| crystal | system | method | remark | mean ICOHP for Br-Ga pairs where the added Br binds to 1 Ga [eV] | mean ICOBI per Br–Ga bond, added Br with 1 Ga neighbors |
|---|---|---|---|---|---|
| GaN (101̄0) slab with every top Ga bonded to one OH and every top N to one H, after swapping 4.1 OH/nm² for Br | simulation cell with a 0.99 nm² cross-section parallel to the surface | r2SCAN+rVV10 | from a provisional projection | -6.40 | 0.89 |